Computed values

With r²SCAN, we obtain for Fe7GaPd4 (space group P-3m1, No. 164) a net magnetic moment of 0.00 μB/atom.

With r²SCAN+rVV10, we obtain for IrSF (space group R-3m) a density of 8.54 g/cm³, an energy above competing phases of 34 meV/atom and a cohesive energy of 4.82 eV/atom.

Calculations on Ir2PtRuW (space group C2/m, No. 12) with r²SCAN yield a formation energy of -0.28 eV/atom.

With r²SCAN, we obtain for CuRu2Sn (space group P6_3/mmc, No. 194) a formation energy of 0.24 eV/atom.

With r²SCAN, we obtain for Mo4Nb2W3 (space group P-3m1, No. 164) a density of 12.80 g/cm³, an energy above competing phases of -1 meV/atom, a cohesive energy of 6.68 eV/atom and a states at Fermi level of 0.43 per eV per atom.

Calculations on VSe (vanadium monoselenide) (space group P6_3/mmc, No. 194) with r²SCAN+rVV10 yield a formation energy of -1.06 eV/atom.

Calculations on B3Ba2ClO9Sr3 (space group C222_1, No. 20) with r²SCAN yield a net magnetic moment of 0.00 μB/atom.

With r²SCAN+rVV10, we obtain for ZnSnSb2 (space group P3m1) a formation energy of 0.09 eV/atom.

With r²SCAN, we obtain for BaO5Sn2 (space group Pbam, No. 55) a density of 6.31 g/cm³, an energy above competing phases of 58 meV/atom and a cohesive energy of 5.03 eV/atom.

Calculations on AlAsIn2P2 (space group R-3m, No. 166) with r²SCAN+rVV10 yield a volume of 24.6 Å³/atom.

With r²SCAN, we obtain for Mg2ScSi2 (space group C2/m, No. 12) a formation energy of -0.23 eV/atom.

Calculations on Sn2SeS (space group P21/m) with r²SCAN+rVV10 yield a net magnetic moment of 0.00 μB/atom.